Calculated properties

Zr31CoN32 (#221) was studied in r2SCAN, where its shear modulus equals 157 GPa and its Young's modulus equals 392 GPa.
Within PBEsol, CrGe2 (#180) is found to have a density of 8.11 g/cm³ and an energy above competing phases of 74 meV/atom.
Within r²SCAN+rVV10, AsTeSe2 (#1) is found to have a formation energy of -0.03 eV/atom.
SnNi2 (#194) was studied in r2SCAN, where its formation energy equals -0.10 eV/atom.
Within r²SCAN+rVV10, Bi2Ga4S9 (P21/m) (no spin) is found to have a volume of 21.0 Å³/atom.
The (110) surface of Al2Ag4Y (#139) was studied in r2SCAN, where its adsorption energy of H by r2SCAN equals -0.368 eV, its adsorption energy of CO by r2SCAN equals -1.25 eV and its adsorption energy of H less that of CO by r2SCAN equals 0.89 eV.
Within r²SCAN+rVV10, the (100) surface of ordered Hg0.75Cd0.25Te (#215) (alternative termination) is found to have a surface energy of 0.59 J/m2.
cadmium diarsenide (#98) was studied in r²SCAN+rVV10, where its energy of the cheapest swap of two unlike atoms equals 2.37 eV.
The (110) surface of A15 Nb3Ge (Pm-3n) was studied in r2SCAN, where its surface energy equals 2.05 J/m2.
Within r²SCAN+rVV10, CdMg2Te3 (#156) is found to have a formation energy of -0.86 eV/atom.
The (001) surface of IrMg2Ge2 (#12) was studied in r2SCAN, where its work function equals 4.23 eV.
Sr3Mg8Cr(PO4)8 (P-1) was studied in PBE0, where its calculated least direct gap equals 4.52 eV, its density equals 3.01 g/cm³ and its energy above competing phases equals 21 meV/atom.
GaCdSbTe (#160) was studied in r2SCAN, where its density equals 5.62 g/cm³, its energy above competing phases equals 43 meV/atom and its cohesive energy equals 2.53 eV/atom.
N4S4O3 (#14) was studied in r²SCAN+rVV10, where its density equals 2.25 g/cm³, its energy above competing phases equals 599 meV/atom and its cohesive energy equals 3.49 eV/atom.
NaLa3GeMo3O16 (P-4) was studied in r2SCAN, where its electron self-trapping energy equals 0.88 eV and its depth of the self-trapped electron's level equals 1.84 eV.
Within HSE06, Sn2SrBa3O6 (#164) is found to have a least vertical distance from the electrons' band to the next, near its edge, in HSE06, up to 5 eV of 1.89 eV.